Task: estimate the PBEsol result for Ba$_3$HfZr$_2$O$_9$ in Cmmm, orthorhombic.
Answer: longest O bond length in the first coordination shell 2.099 Å

Q: What does PBEsol give for SnSi2O6 in C2 (+2.4% biaxial strain in the (100) plane)?
A: The longest O bond length in the first coordination shell is 1.636 Å and the ε$_{zz}$ (z normal to the (100) plane) is -1.803 %.

Q: What does PBEsol give for sinoite (Si$_2$N$_2$O) (-1.5% equibiaxial strain in (001))?
A: The longest O bond length in the first coordination shell is 1.627 Å and the ε$_{zz}$ (z normal to the (001) plane) is 0.298 %.

Q: What does PBEsol give for CdZnSnO$_4$ in Imma, orthorhombic (+1.6% equibiaxial strain in (010))?
A: The longest O bond length in the first coordination shell is 2.357 Å and the ε$_{zz}$ (z normal to the (010) plane) is -1.222 %.

Q: What does PBEsol give for Hf$_2$SnSiO$_8$ in P-1, triclinic (-0.5% equibiaxial strain in (010))?
A: The longest O bond length in the first coordination shell is 2.124 Å and the ε$_{zz}$ (z normal to the (010) plane) is 0.401 %.

Q: What does PBE give for BaCaZr$_2$O$_6$ in Imm2, orthorhombic (-2.25% axial strain in the [100] direction)?
A: The longest O bond length in the first coordination shell is 2.154 Å and the ⟨ε$_⊥$⟩ is 0.611 %.

Q: What does PBEsol give for ZrMoO5 in Pm (+1% biaxial strain in the (010) plane)?
A: The longest O bond length in the first coordination shell is 2.194 Å and the ε$_{zz}$ (z normal to the (010) plane) is -0.191 %.

Q: What does PBE give for WO3 in Pbca?
A: The longest O bond length in the first coordination shell is 1.963 Å.

Task: estimate the PBE result for LaTaO4 in Cmc21 (-1.5% biaxial strain in the (001) plane).
Answer: longest O bond length in the first coordination shell 2.134 Å and ε$_{zz}$ (z normal to the (001) plane) 1.482 %

Q: What does PBEsol give for Li$_2$TaNbO$_6$ in C2, monoclinic (+3% axial strain in the [001] direction)?
A: The longest O bond length in the first coordination shell is 2.140 Å and the ⟨ε$_⊥$⟩ is 0.060 %.

Q: What does r²SCAN give for SnWO$_5$ in Pmc2$_1$, orthorhombic (-2% axial strain in the [001] direction)?
A: The longest O bond length in the first coordination shell is 1.978 Å and the ⟨ε$_⊥$⟩ is 0.286 %.

Task: estimate the r²SCAN result for Ta$_2$O$_5$ in Cm, monoclinic (sheared by +3% between the [100] and [010] axes) (remark: doubtful: the result may have an error that comes from the set-up or the analysis).
Answer: longest O bond length in the first coordination shell 2.478 Å

Task: estimate the PBEsol result for MgCdZnO$_3$ in Cm, monoclinic (+1% axial strain in the [001] direction).
Answer: longest O bond length in the first coordination shell 2.201 Å and ⟨ε$_⊥$⟩ -0.433 %

Task: estimate the PBEsol result for SnGeSi2O8 in Pmmm.
Answer: longest O bond length in the first coordination shell 2.196 Å

Task: estimate the PBE result for YNbO$_4$ in P2/c, monoclinic (-1.5% equibiaxial strain in (010)).
Answer: longest O bond length in the first coordination shell 1.972 Å and ε$_{zz}$ (z normal to the (010) plane) 1.560 %

Task: estimate the PBEsol result for W$_2$MoO$_9$ in Cmmm, orthorhombic (+3% equibiaxial strain in (001)).
Answer: longest O bond length in the first coordination shell 1.952 Å and ε$_{zz}$ (z normal to the (001) plane) -0.334 %